Formula; Symmetry; Method; Mean atomic volume [Å^3/atom]
Li3TaS4 (lithium tantalum sulfide); P-43m, no. 215; HSE06; 28.2